When YCoC4 (I41/amd) is calculated with the learned potential PET-OMATPES, at its own relaxed structure and not DFT's, the MLIP equilibrium volume V_0 is 11.56 Å^3/atom, the formation energy of the structure optimised solely with a machine-learnt potential is 0.097 eV atom⁻¹ and the E_hull (ML potential only, no DFT relaxation) is 372 meV atom⁻¹.